Simulation summary

- monoclinic SbSe2 [C2/m], nanosheet, 1-layer slab: r2SCAN+D3(BJ) ionization potential (IP) 5.24 eV
- monoclinic Au8Sn2SiGeSb4 [C2/m]: GGA-PBEsol cell volume per atom 21.4 Å³/atom
- orthorhombic Ta4NbMo3 [Pmmm], O(i)^0 defect, 32-atom simulation cell: r²SCAN electronic density of states near the Fermi level (within about 0.4 eV) 0.757 states/eV per atom
- orthorhombic VNbO4 [Pmma]: PBE0 (remark: doubtful) calculated maximum gap around the Fermi energy 2.401 eV
- trigonal Li14MnCuO9 [P3]: r²SCAN (remark: doubtful: the run may have ended in a false, metastable or unconverged electronic or spin state) total magnetic moment per atom 0.20 μ_B/atom
- HfMo2Ga2, slab model of the (100) surface, ≈10-Å-thick layer with the outermost Ga substituted by Sn, indices in the ordered crystal's lattice basis: r²SCAN work function Φ 4.43 eV
- Zr6Ga2Al, (10-10) film, about 13 Å thick (on the ordered crystal's own axes): GGA-PBEsol calculated bandgap energy 0.00 eV
- orthorhombic PbCd7S8 [Amm2]: SevenNet-l3i5 (machine-learned potential) GH 11.40 GPa, VRH-averaged elastic modulus E 31.70 GPa, Poisson's ratio (Voigt–Reuss–Hill average) 0.391
- hexagonal MgZnSSe [P6_3mc], V(Mg)^0 defect, 32-atom simulation cell: r²SCAN (remark: doubtful: the moment doesn't fit the electron count, so bands are partly filled on this k-mesh) M_tot per cell 1.595 Bohr magnetons, largest local magnetic moment (spin contribution) 0.219 Bohr magnetons
- Fe3Si4 [C2/m], (010) surface, 3.6 Å film: HSE (remark: doubtful: it includes the strain energy of another functional's geometry) E_surf 1.42 J m⁻²
- monoclinic IrRhPt4Al8 [P2/m]: optB88-vdW (remark: doubtful: it includes the strain energy of another functional's geometry) formation enthalpy -1.02 eV atom⁻¹
- InGa3Se3S [Pm], sheet, 1 layer: r2SCAN+D4 (remark: doubtful) E_vac − E_CBM 3.89 eV